First-principles data

r2SCAN+rVV10 run on Rb2ReI2Cl4 [C2/m] finished: average QTAIM atomic volume of Rb = 28.6 Å3, average QTAIM atomic volume of Re = 14.6 Å3, average QTAIM atomic volume of I = 44.5 Å3, average QTAIM atomic volume of Cl = 31.2 Å3
r2SCAN+U run on Fe3O4 [P21] finished: formation energy from the elements = -1.64 eV per atom; vs measured: Fe3O4 (Fd-3m): formation enthalpy = -1118.4 kJ/mol
r2SCAN run on KMgBe2F8 [P-1] finished: volume = 12.2 Å^3/atom
r2SCAN run on ordered BaSn0.5Ge0.5 [Amm2] finished: color coordinate L* = 70, CIE a* = 2, CIELAB b* (+ yellow, − blue) = -5, chroma (C*_ab) = 6
r2SCAN run on YRh2Ir [R-3m] finished: theoretical E_gap with SO coupling = 0.00 eV
r2SCAN run on Zr4Nb2Ga3C3 [C2/c] (remark: metallic, and in good metals electrons carry most of the heat) finished: bulk-to-shear modulus ratio = 1.58, P-wave velocity V_P = 6.41 km s⁻¹, shear wave velocity = 3.75 km s⁻¹, Debye sound velocity v_D = 4.16 km s⁻¹, Debye characteristic temperature = 492 K, κ_min = 1.2 W/(m·K)
r2SCAN run on Ti6CoNi [I4/mmm] finished: average QTAIM atomic volume of Ti = 14.1 Å3, average QTAIM atomic volume of Co = 18.0 Å3, average QTAIM atomic volume of Ni = 17.8 Å3
r2SCAN run on TmNiGa4 [Cmcm] finished: density of states at the Fermi energy = 0.28 per eV per atom